Simulation summary

When an O atom (bonded to 1 In, 1 Ga and 2 Zn; 2.67 Å from the defect) at interstitial H (charge +1; as a hydroxyl; nearest metals Ga at 2.4 Å, Zn at 2.4 Å, In at 3.1 Å, Ga at 3.3 Å and Ga at 3.3 Å) in InGaZnO4 (amorphous, low density, 5.24 g/cm³) is calculated with HSE06 on r²SCAN geometries (remark: such values missed their lab check; a learned potential made the glass), the ¹⁷O quadrupolar coupling constant C_Q is 3.03 MHz.